Simulation summary

With r2SCAN+rVV10, we obtain for the etch step (*Si)3SiH + HCl(g) → (*Si)2SiHCl + *SiH (HCl breaking the Si-Si back bond) on Si(111) terminated with one H per outermost Si atom (surface unit cell of 1.15 nm²) a Si-Cl distance of the newly formed bond in the product of 2.09 Å and a Si-H distance of the newly formed bond in the product of 1.49 Å.